At the HSE06 level, an Al–Ge defect pair (Al(Si)–Ge(Si)) in 4H-silicon carbide (4H polytype, charge 0, spin 1/2, on the hexagonal site of Si and the hexagonal site of Si, about C1 symmetry, nucleus: Al with 4 C at 1.96 to 2.01 Å, part of the defect, 2.01 Å from the atom with the most spin) (remark: probably depends on the cell's size; the isotropic part lacks core polarization) shows a principal ²⁷Al hyperfine coupling of smallest magnitude of -17.8 MHz, an intermediate-magnitude principal component of A(²⁷Al) of -40.1 MHz and a principal ²⁷Al hyperfine coupling of largest magnitude of -41.0 MHz.
According to rev-vdW-DF2, TaCl5 adsorbed on the Al-terminated Al3Ta(110) surface pre-covered by 17.2 H nm⁻² (1.4 nm² cell) (remark: the surface itself rearranges; it may split as it lands; the search may have missed a lower arrangement of the layer; may include a further rebuilding of the surface) has a shortest Cl-Al distance (adsorbate Cl, surface Al) of 2.34 Å and a length of the longest Ta-Cl bond within the adsorbed species of 2.59 Å.
According to r²SCAN, a K atom occupying an Al lattice site (K(Al)) in Al3Sc (scandium trialuminide) in Pm-3m has a Bader charge on K of 0.47 e, a μ(K) of 0 μB, a V_rel of 21.6 Å^3, a shortest K-Sc interatomic distance of 3.00 Å and a shortest K-Al interatomic distance of 3.02 Å.
According to r2SCAN+rVV10, Co_5 cluster on the clean IrO2(110) surface (lowest form found, unreacted with the surface) (remark: this method missed its lab check; may include a change of the surface itself; the thin slab distorts) has an E_b/n relative to isolated adatoms (positive = attractive) of 0.44 eV, a binding energy of one atom to the rest of the adsorbed cluster, relative to an isolated adatom (positive if bound) of 0.34 eV and a mean adsorption energy per atom relative to free atoms (positive = exothermic) of 4.47 eV.
At the HSE06 on r2SCAN geometries level, sulfur on the tellurium sublattice at the Te-core 30° Shockley partial dislocation in ZnTe (zinc telluride) in F-43m (Burgers vector 1/6⟨112⟩, line along ⟨110⟩, glide plane (111), lowest core structure found, one defect per 17.3 Å of line) (remark: the same calculation in r2SCAN missed its lab check in Si) shows a binding energy to the dislocation (positive = attractive) at a Fermi level 0.5 eV above the VBM of 0.89 eV and a binding energy to the dislocation (positive = attractive) at a Fermi level 2.08 eV above the VBM of 0.28 eV.
According to HSE06, a C–Zr defect pair (C(O)–Zr(Si)) in low quartz (silica) (charge +1, spin 1/2, about C1 symmetry, nucleus: Zr with 5 O at 1.89 to 2.58 Å and 1 C at 2.13 Å, part of the defect, 2.13 Å from the atom with the most spin) (remark: a lower, rearranged state exists; the isotropic part is numerically unsure by about 3 MHz; the isotropic part lacks core polarization) has a zirconium-91 principal hyperfine coupling (smallest in magnitude) of 15.1 MHz, a zirconium-91 principal hyperfine coupling (intermediate in magnitude) of 26.5 MHz and a largest-magnitude principal value of the ⁹¹Zr hyperfine tensor of 34.4 MHz.
At the RPBE molecular dynamics level, a primary As recoil in AlAs (aluminum arsenide) in F-43m (bonded to 4 Al, 144-atom cell at 0 K, kicked along [0.17 -1 0.01], 48° from pointing at a bonded neighbour, on a line that passes 1.6 Å from the Al atom 4.4 Å ahead) (remark: not checked against measurements) shows a displacement threshold energy E_d for creating a stable defect of any kind of 13.7 eV.
At the rev-vdW-DF2//r2SCAN+rVV10 level, the reaction O-H* + VO(OiPr)3 → O-VO(OiPr)2* + iPrOH (first ligand exchange) on hydroxylated monoclinic-phase HfO2 (-111), OH site density 2.3 per nm² terminal plus 2.3 per nm² bridging (1.31 nm² cell) (remark: not checked against measurements; includes a rearrangement after desorption) shows an energy required to desorb the gaseous product of -0.27 eV.
According to HSE06, a La–W defect pair (La(Zr)–W(Hf)) in HfZrO4 (HZO) in Pc (polar orthorhombic phase, Hf and Zr in alternate (001) planes, charge -3, spin 1, about C1 symmetry, nucleus: Zr with 7 O at 2.06 to 2.22 Å, 3.46 Å from the atom with the most spin) (remark: hardly checked against measurements for such a metal; the isotropic part is numerically unsure by about 3 MHz; the isotropic part lacks core polarization) has a ⁹¹Zr Fermi contact term A_iso of -7.82 MHz.
At the PBEsol on rescaled r2SCAN geometries level, (111) cleavage with Ni replacing Ir atoms at the fracture plane in Ir (iridium) in Fm-3m (3.91 Ni per nm² or 1 per 4 primitive cells of the plane, neutral cell, cut between atomic planes 2.22 Å apart) (remark: not checked against measurements; may be of another magnetic state) shows a W_sep(with Ni) − W_sep(pure) per Ni atom for rigid cleavage of -0.02 eV, a peak cohesive stress in unrelaxed cleavage, approximated by the stress at r2SCAN's peak-stress opening of 43.1 GPa and a relative change in peak traction compared with the pure crystal, estimated at the r2SCAN peak opening of -3.6 %.
At the r²SCAN level, an Y–H defect pair (Y(Zr)–H(i)) in ZrSiO4 (zirconium silicate) in I41/amd (charge 0, C1 symmetry, local vibrational mode: the 2nd highest of 4, a bend or wag of H across its bond to O) (remark: the structure may be metastable in r2SCAN) shows a ¹⁶O → ¹⁸O isotope shift of the harmonic frequency for an O atom 0.99 Å from the defect H atom of -3.3 cm⁻¹.
According to ωB97M-V/SMD//B3LYP-D4 with no outer waters and a literature proton hydration energy, the aqueous equilibrium [Au(C2H3O2)(H2O)] ⇌ [Au(C2H3O2)(OH)]⁻ + H⁺ (ligand, in any protonation state: acetate) (remark: this method missed its lab check; the method's mean absolute error on like measurements is 4.1 log units) has an acid ionization constant (pK_a) at 25 °C of 3.9 and a standard Gibbs free energy of reaction at 25 °C of 22.2 kJ/mol.